* LaRh2CoB (P2/m), Zn substituting for Co, 1 in 6: optPBE-vdW near-Fermi-level density of states (DOS, window half-width ≈ 0.4 eV) 0.531 states/eV per atom, spin polarization near E_F -28.15 %, total magnetic moment per cell 1.664 Bohr magnetons, maximum atom-resolved spin moment 0.454 Bohr magnetons
* Nb5Se4 (I4/m, #87), substitutional Ce on the Nb site (Ce_Nb) (12-fold site), site fraction 1/15: PBEsol+U near-Fermi-level density of states (DOS, window half-width ≈ 0.4 eV) 0.667 states/eV per atom
* In2HgTe2 (P-1, #2), neutral Te self-interstitial (Te_i), supercell of 30 atoms: DFT (PBEsol) (remark: doubtful: a label or description may not fit the structure that was computed) near-Fermi-level density of states (DOS, window half-width ≈ 0.4 eV) 0.346 states/eV per atom
* Sr7In3O2 (P2/m): hybrid DFT (HSE06) near-Fermi-level density of states (DOS, window half-width ≈ 0.4 eV) 0.333 states/eV per atom
* Y8CP3S4 (R-3m), Lu substituting for Y (next to 1 C, 2 P and 3 S), 1 in 16: DFT (PBEsol) near-Fermi-level density of states (DOS, window half-width ≈ 0.4 eV) 0.263 states/eV per atom
* CaAl3Ge (P1, #1): DFT (PBEsol) near-Fermi-level density of states (DOS, window half-width ≈ 0.4 eV) 0.420 states/eV per atom, Hill shear modulus 7.84 GPa, Young's modulus (Voigt–Reuss–Hill average) 22.51 GPa, Hill-averaged Poisson ratio 0.436
* Rb2PdF5 (P4/mmm, #123), substitutional Br on the F site (Br_F) (6-fold site), site fraction 1/20: DFT (r2SCAN) near-Fermi-level density of states (DOS, window half-width ≈ 0.4 eV) 0.057 states/eV per atom
* Mg2ScCu (P4mm, #99): hybrid DFT (HSE06) near-Fermi-level density of states (DOS, window half-width ≈ 0.4 eV) 0.451 states/eV per atom, Hill shear modulus 33.48 GPa, Young's modulus (Voigt–Reuss–Hill average) 82.69 GPa, C11 98.33 GPa, C12 21.67 GPa, C13 40.66 GPa
* Ni3Cu (Pmm2, #25), substitutional Pt on the Ni site (Pt_Ni) (site 1 of 3), site fraction 1/24: DFT (PBEsol) near-Fermi-level density of states (DOS, window half-width ≈ 0.4 eV) 1.447 states/eV per atom, spin polarization near E_F -52.91 %, total magnetic moment per cell 11.95 Bohr magnetons, maximum atom-resolved spin moment 0.574 Bohr magnetons
* Cu3Au-type PtNi3, substitutional Ag on the Ni site (Ag_Ni), site fraction 1/24: DFT (PBEsol) near-Fermi-level density of states (DOS, window half-width ≈ 0.4 eV) 1.481 states/eV per atom, spin polarization near E_F -50.83 %, total magnetic moment per cell 18.49 Bohr magnetons, maximum atom-resolved spin moment 0.763 Bohr magnetons
* ZrHg (P4/mmm, #123), substitutional Ta on the Zr site (Ta_Zr), site fraction 1/16: hybrid DFT (HSE06) near-Fermi-level density of states (DOS, window half-width ≈ 0.4 eV) 0.744 states/eV per atom
* Co3AgCu3 (I4mm, #107), substitutional Mn on the Cu site (Mn_Cu) (next to 4 Co and 8 Cu), site fraction 1/15: DFT (PBEsol) near-Fermi-level density of states (DOS, window half-width ≈ 0.4 eV) 0.793 states/eV per atom, spin polarization near E_F -54.30 %, total magnetic moment per cell 27.38 Bohr magnetons, maximum atom-resolved spin moment 3.109 Bohr magnetons